* Al1 As1 Br1 Cu1 in I212121, no. 24, -0.8% (001) biaxial strain: PET-OMAD-S (machine-learned potential) energy relative to the unstrained cell 0.483 meV/atom, mean in-plane stress, positive in tension -0.416 GPa
* 2H-SiC in P63mc, +1% biaxial strain in the (0001) plane: GFN1-xTB (tight binding) energy relative to the unstrained cell 3.400 meV/atom, mean in-plane stress, positive in tension 4.730 GPa